1. α-quartz SiO₂ in P3₂21, No. 154, Fe_Si, charge -2, spin 2, about C2 symmetry, nucleus: O with 2 Si at 1.60 to 1.61 Å, 3.54 Å from the atom with the most spin, mean of 2 alike: PBEsol on HSE06 geometries isotropic ¹⁷O hyperfine constant A_iso 0.27 MHz, axial component of the ¹⁷O hyperfine tensor, (A∥ − A_iso)/2 -0.24 MHz, CQ(¹⁷O) -5.44 MHz, net unpaired spin inside the atomic Voronoi polyhedron 0.001 electrons
2. monoclinic HfO₂, Co_Hf, charge -1, spin 2, about C1 symmetry, nucleus: O with 3 Hf at 2.12 to 2.22 Å and 1 Co at 2.17 Å, 2.17 Å from the atom with the most spin: PBEsol on HSE06 geometries isotropic ¹⁷O hyperfine constant A_iso -9.98 MHz, axial component of the ¹⁷O hyperfine tensor, (A∥ − A_iso)/2 -4.00 MHz, CQ(¹⁷O) -1.48 MHz, net unpaired spin inside the atomic Voronoi polyhedron 0.107 electrons
3. ordered Hf₀.₅Zr₀.₅O₂ in Pc, No. 7, (F_O–Hᵢ) defect complex, polar orthorhombic phase, Hf and Zr in alternate (001) planes, charge -1, spin 1/2, on the O site with 1 Hf and 2 Zr at a mean 2.11 Å, about C1 symmetry, nucleus: O with 2 Hf at 2.11 to 2.22 Å and 2 Zr at 2.15 to 2.27 Å, 2.15 Å from the atom with the most spin: DD-PBE0 on HSE06 geometries (remark: this charge is never the stable one) isotropic ¹⁷O hyperfine constant A_iso -1.08 MHz, axial component of the ¹⁷O hyperfine tensor, (A∥ − A_iso)/2 -3.24 MHz, CQ(¹⁷O) -1.32 MHz, net unpaired spin inside the atomic Voronoi polyhedron 0.044 electrons
4. Ga1 In1 O4 Zn1 in P2/m, No. 10, Hg_Ga, Ga and Zn ordered in rows, charge 0, spin 1/2, about Cs symmetry, nucleus: O with 1 Ga at 1.85 Å, 2 Zn at 1.95 to 2.18 Å and 1 Hg at 2.21 Å, 2.88 Å from the atom with the most spin, mean of 2 alike: PBEsol on HSE06 geometries isotropic ¹⁷O hyperfine constant A_iso -11.2 MHz, axial component of the ¹⁷O hyperfine tensor, (A∥ − A_iso)/2 -16.0 MHz, CQ(¹⁷O) 3.61 MHz, net unpaired spin inside the atomic Voronoi polyhedron 0.098 electrons
5. c-In₂O₃, (Mg_In–V_In) defect complex, charge 0, spin 1, on the In site with 6 O at a mean 2.18 Å and the In site with 6 O at a mean 2.19 Å, about C1 symmetry, nucleus: O with 3 In at 2.06 to 2.15 Å, 3.61 Å from the atom with the most spin: HSE isotropic ¹⁷O hyperfine constant A_iso -2.60 MHz, axial component of the ¹⁷O hyperfine tensor, (A∥ − A_iso)/2 -2.44 MHz, CQ(¹⁷O) 5.88 MHz, asymmetry parameter of the electric-field-gradient (EFG) tensor 0.40, net unpaired spin inside the atomic Voronoi polyhedron 0.025 electrons, s-orbital spin population in the atom's PAW sphere 0.001 electrons
6. α-Al₂O₃ in R3̄c, No. 167, Nᵢ, charge 0, spin 1/2, about C1 symmetry, nucleus: O with 4 Al at 1.83 to 2.08 Å, 2.35 Å from the atom with the most spin: r2SCAN on HSE06 geometries (remark: in a test radical the isotropic part was over 25% off the all-electron value) isotropic ¹⁷O hyperfine constant A_iso -17.5 MHz, axial component of the ¹⁷O hyperfine tensor, (A∥ − A_iso)/2 -6.02 MHz
7. β-Ga₂O₃, Cu_Ga, charge -1, spin 1/2, on the Ga site with 6 O at a mean 2.00 Å, about C1 symmetry, nucleus: O with 2 Ga at 1.82 Å and 1 Cu at 1.95 Å, 1.95 Å from the atom with the most spin: DD-PBE0 on HSE06 geometries isotropic ¹⁷O hyperfine constant A_iso -58.4 MHz, axial component of the ¹⁷O hyperfine tensor, (A∥ − A_iso)/2 -8.12 MHz, CQ(¹⁷O) 6.88 MHz, net unpaired spin inside the atomic Voronoi polyhedron 0.046 electrons
8. Si2N2O in Cmc21, interstitial H, charge 0, spin 1/2, about Cs symmetry, nucleus: O with 2 Si at 1.62 Å, 2.44 Å from the atom with the most spin: DD-PBE0 on HSE06 geometries (remark: this charge is never the stable one) isotropic ¹⁷O hyperfine constant A_iso -16.1 MHz, axial component of the ¹⁷O hyperfine tensor, (A∥ − A_iso)/2 -3.58 MHz, CQ(¹⁷O) -5.44 MHz, net unpaired spin inside the atomic Voronoi polyhedron 0.020 electrons
9. monoclinic ZrO2 in P21/c, interstitial H, charge 0, spin 1/2, about C1 symmetry, nucleus: O with 4 Zr at 2.15 to 2.26 Å, 3.88 Å from the atom with the most spin: HSE (remark: this charge is never the stable one) isotropic ¹⁷O hyperfine constant A_iso -0.81 MHz, axial component of the ¹⁷O hyperfine tensor, (A∥ − A_iso)/2 -2.83 MHz, CQ(¹⁷O) -0.63 MHz, asymmetry parameter of the electric-field-gradient (EFG) tensor 0.38, net unpaired spin inside the atomic Voronoi polyhedron 0.030 electrons, p contribution to the site's PAW-sphere spin magnetisation 0.009 electrons
10. O1 Zn1, Nᵢ, charge +1, spin 1, about Cs symmetry, nucleus: O with 4 Zn at 1.93 to 1.98 Å, 2.95 Å from the atom with the most spin, mean of 2 alike: r2SCAN on HSE06 geometries (remark: in a test radical the isotropic part was over 25% off the all-electron value) isotropic ¹⁷O hyperfine constant A_iso -6.54 MHz, axial component of the ¹⁷O hyperfine tensor, (A∥ − A_iso)/2 -2.65 MHz
11. rutile (TiO₂), W_Ti, charge +1, spin 1/2, about D2h symmetry, nucleus: O with 2 Ti at 1.96 to 2.00 Å and 1 W at 1.98 Å, 1.98 Å from the atom with the most spin, mean of 4 alike: PBEsol on HSE06 geometries isotropic ¹⁷O hyperfine constant A_iso 2.92 MHz, axial component of the ¹⁷O hyperfine tensor, (A∥ − A_iso)/2 -4.34 MHz, net unpaired spin inside the atomic Voronoi polyhedron 0.034 electrons